oxygen vacancy with incorporated fluorine near the interface between amorphous HfO₂ and the amorphous InGa₃Zn₂O₈ beneath it, 2.5 Å into the a-InGa₃Zn₂O₈ from interface 1 | HISS (remark: one site in one model; shallow levels aren't counted) | stable charge q between the valence and conduction band edges of a-InGa₃Zn₂O₈ 1 e
bare monoclinic HfO2(-111), C atom (in C3H9Si; bonded to 3 H and Si; one of 3 alike) of the adsorbed product of the step SiMe3(NMe2) → SiMe3* + NMe2*, coverage 0.76 per nm² | HSE06 ΔSCF on r2SCAN+rVV10 geometries (remark: not checked against measurements; the product may have lower forms) | C 1s core-level shift (CLS) from the C site with 3 H and one Si as nearest neighbors in an isolated DMATMS molecule -0.21 eV
interstitial O in amorphous In-Zn oxide (In:Zn = 1:1), at a site where it rests at charge 0 as a peroxide ion, with O bonded to Zn at 2.08 Å, In at 2.18 Å, and O bonded to Zn at 1.96 Å, In at 2.19 Å, Zn at 2.36 Å, Fermi level at the conduction band minimum, against ½O2 | DD-PBE0 (remark: a learned potential made the glass; not checked against measurements, and a related check on crystals missed; one site in one model) | energy of formation for charge state 0 1.01 eV | energy of formation for charge state -2 -0.92 eV
twin boundary on the (314̄1) plane of hcp Ru | LAK + Landauer transport (remark: the same calculation in r2SCAN missed its lab check) | RA product 0.828 fΩ m² | 1 − T̄ (T̄ = mean electron transmission probability) 55.2 % | Landauer conductance divided by cross-sectional area 0.6662 ×10¹⁵ S/m²
TiN(100) (clean surface), reaction Mo(PhEt)2 → C16H19Mo* + H* (by C-H scission, on the surface's metal atoms; Mo(PhEt)2 = bis(ethylbenzene)molybdenum), 1.16 nm² surface unit cell | RPBE//r2SCAN+rVV10 (remark: r2SCAN+rVV10 missed its lab check on barriers; crowded by its periodic images) | surface reaction barrier starting from the adsorbed state 1.72 eV
bare TiN(100) versus amorphous SiO2 with 4.1 OH per nm², initial uptake of MoCl5 after the inhibitor acetylacetone (enol) (100 Pa; a layer with a one-molecule gap in each cell wherever it stays), precursor at 10 Pa | transition-state theory on rev-vdW-DF2//r2SCAN+rVV10 (no better than guessing on published processes) (remark: this method missed its lab check on sticking probabilities; first steps on ideal surfaces, not a film's selectivity; one patch of a glass that a learned potential made; the slab has a lower form; this approach missed its lab check on selectivity; uptake on SiO2 may be too low; uptake on TiN(100) may be too high) | log10(rate on TiN(100) / rate on SiO₂) at 250 °C 2.0 | log10(rate on TiN(100) / rate on SiO₂) at 400 °C 2.5 | log10(rate on TiN(100) / rate on SiO₂) at 550 °C 2.8
otherwise bare amorphous InGaZnO₄ slab carrying 12.0 adsorbed HBr per nm², surface unit cell of 1.16 nm² | r2SCAN+rVV10 (remark: a rebuilt layer, which a real surface needn't reach; from a provisional projection; one patch of a glass that a learned potential made) | mean ICOHP of the intact Zn–O back bonds before modification, for surface Zn bonded to 1 Br of the added atoms -2.26 eV | ICOHP_avg,after of retained Zn–O back bonds for surface Zn coordinated by 1 added Br -1.13 eV
bare Al(111), surface Al atom (bonded to 9 Al, and to S of the adsorbate; 0.2 Å above the adsorbate-free surface's top heavy atom) beside intact adsorbed EtSH, coverage 0.91 per nm² | PBEsol ΔSCF on r2SCAN+rVV10 geometries (remark: its lab check passed, but had no case like this) | BE(Al 2p3/2) relative to the Fermi edge with single-line experimental calibration 72.99 eV | Al 2p3/2 chemical shift referenced to the substrate's own Al 2p3/2 line 0.34 eV
interstitial O near the interface of amorphous Al2O3 on amorphous InGa3Zn2O8, 2.9 Å into the amorphous Al2O3 from interface 2, bonded to 2 O at charge +2, bonded to 3 Al at charge -2 | r²SCAN (remark: one site in one model; the glass itself may hold the carrier; the same calculation in HSE06 missed its lab check) | +1/0 trap level above the valence band edge of amorphous InGa₃Zn₂O₈ 0.67 eV | 0/-2 trap level above the valence band edge of amorphous InGa₃Zn₂O₈ 1.36 eV
acid hydrolysis of the Hf–O bond in the HfO₂ cluster model Hf(OH)₃-OHf(OH)₃ by aqueous H₃O⁺, microsolvated by 3 additional H2O, c(etchant) = 1 mol/L, bond hydrolysis | ωB97M-V/SMD//B3LYP-D4 (remark: this method missed its lab check; includes the metal's uptake of water; the metal may hold too few waters; forms with a further bridge, which can be much lower, were left out) | free energy of the pre-reaction complex with respect to the isolated reactants at 25 °C -139.5 kJ mol⁻¹ | free energy barrier to Hf–O bond breaking measured from the isolated reactants at 25 °C -69.9 kJ mol⁻¹ | Gibbs free energy of the product complex relative to the separated reactants at 25 °C -89.8 kJ mol⁻¹
interstitial H in amorphous In-Ga-Zn-O with an In:Ga:Zn atomic ratio of 2:1:2, number of atoms: 161, sample index: 4, Fermi level: CBM, reference: ½H₂ | r²SCAN (remark: a learned potential made the glass; not checked against measurements; includes a lasting rearrangement of the glass) | minimum E_form over sites (q = -1, hydroxyl next to 2 trapped electrons) 0.31 eV
beta-Ga2O3 (space group C2/m), Hg on Ga's site, on the Ga site with 6 O neighbours at a mean 2.00 Å, net spin 2 μB at charge +1 and 1 μB at charge 0 | HISS (remark: this method missed its lab check) | trap level E_t − E_v (+/0) 1.54 eV | trap depth E_c − E_t (+/0) 3.86 eV